Simulation summary

r²SCAN+rVV10 predicts that the reaction PH2* → PH* + H* (decomposition of an adsorbed fragment; the group's H moves to a surface C atom that is bonded to its site) at two bonded surface atoms (C-PH2 and bare C) on otherwise H-terminated C(110) diamond surface (1.07 nm² cell) (remark: its k-points omit Γ, so the gap may be too wide) has a highest occupied level of the slab (before the step, relative to vacuum) of -3.90 eV and a lowest unoccupied level of the slab (before the step, relative to vacuum) of -1.63 eV.
PBEsol on HSE06 geometries predicts that Ga on Hf's site next to La on Hf's site in HfZrO4 (Pc) (polar orthorhombic phase, Hf and Zr in alternate (001) planes, charge -1, spin 1/2, about C1 symmetry, nucleus: Zr with 7 O at 2.05 to 2.32 Å, 2.15 Å from the atom with the most spin) (remark: this charge is never the stable one; the isotropic part lacks core polarization) has an axial ⁹¹Zr hyperfine coupling b (A∥ = a + 2b) of -4.15 MHz.
G0W0@ωB97X-D3(BJ)//ωB97X-D3(BJ) gives gaseous Cp (name: cyclopentadienyl radical) (remark: not checked against measurements) a binding energy of occupied level 13 (counted from the highest, with levels of like energy grouped) of 26.9 eV.
transition-state theory with Eckart tunneling on ωB97M-V//ωB97X-D3(BJ) predicts that the gas-phase ligand-exchange reaction Ti(N(CH3)2)4 + SiH2Cl2 → TiH(N(CH3)2)3 + SiHCl2N(CH3)2 (remark: not checked against measurements) has a log10 of the reaction probability per collision (100 °C, high-pressure limit) of -10.2, a log10 of the reaction probability per collision (200 °C, high-pressure limit) of -9.6, a log10 of the reaction probability per collision (300 °C, high-pressure limit) of -9.2 and a log10 of the reaction probability per collision (400 °C, high-pressure limit) of -8.8.
rev-vdW-DF2 gives the reaction HCOOH* → HCOO* + H* on Ir(111) precovered with 1.9 (Cp) per nm² (1.61 nm² cell) (remark: this method missed its lab check on clean surfaces' barriers; the layer has a lower arrangement that the search missed) an activation barrier from the adsorbed reactant of 0.15 eV and a reverse activation barrier from the separately adsorbed products of 0.90 eV.
DD-r²SCAN gives an oxygen divacancy in monoclinic hafnium dioxide (P2_1/c, monoclinic) (on the O site with 4 Hf neighbours at a mean 2.20 Å and the O site with 3 Hf neighbours at a mean 2.08 Å, net spin 1 μB at charge +1 and 0 μB at charge 0) (remark: such values missed their lab check) a relaxation energy (charge +1, from the geometry of charge 0) of 0.80 eV, a Huang Rhys factor (charge +1, from the geometry of charge 0) of 26, an effective phonon energy (charge +1, along the +1/0 configuration coordinate) of 23 meV, a relaxation energy (charge 0, from the geometry of charge +1) of 0.77 eV, a Huang Rhys factor (charge 0, from the geometry of charge +1) of 26 and an effective phonon energy (charge 0, along the +1/0 configuration coordinate) of 22 meV.
r²SCAN-D4//ωB97X-D3(BJ) gives the gas-phase reaction Si(CH3)2(N(CH3)2)2 + Si(OH)3(Si(OH)3) → Si(CH3)2(N(CH3)2)(Si(OH)3) + Si(OH)3(N(CH3)2) (second reactant: a molecular model of an oxygen vacancy, which is an Si-Si bond; surface modeled: silica) (remark: not checked against measurements) a reaction enthalpy at 298 K of -7.0 kJ/mol.
HISS predicts that extra Si atom at an interstitial site near the SiO2/Si3N4 interface (1.8 Å into the amorphous SiO2 from interface 1, bonded to 1 N + 2 O + 1 Si at charge +2, bonded to 2 O + 2 Si at charge 0) (remark: one site in one model; a metastable level in HSE06; includes a wider rearrangement of the stack; the defect moves or rebonds away from this site; the same calculation in HSE06 missed its lab check) has a transition level above valence band of amorphous Si3N4 (+1/0) of 1.91 eV.